Simulation summary

a 3-atom Mg cluster on Si(100)-(2×1), with one H on each dimer atom, lowest form found, unreacted with the surface / r2SCAN+rVV10 (remark: this method missed its lab check; the intact adatom is only metastable) / cluster binding energy per atom vs. separated adatoms on the surface (positive = bound): 0.25 eV / energy to remove one atom from the cluster as an isolated adatom: 0.40 eV
clean MgO(100) surface with an adsorbed Mn_4 cluster, putative global minimum, unreacted with the surface / HSE06+D3(BJ)//r2SCAN+rVV10 (remark: the same calculation in r2SCAN+rVV10 missed its lab check) / cluster binding energy per atom vs. separated adatoms on the surface (positive = bound): 0.52 eV / E_bind per atom, free-atom reference (positive = stable): 1.41 eV / energy required to break up into separate 2- and 2-atom clusters on the surface: 1.52 eV